{"formula": "CuGaSn₂O₆", "sg": "R3, no. 146", "case": "neutral antisite Cu on the Ga sublattice, relative to the pure elements, supercell of 40 atoms", "xc": "r²SCAN", "remark": "doubtful: a missing or small moment may come from starting with too little spin, or none", "formation enthalpy [eV]": 3.0}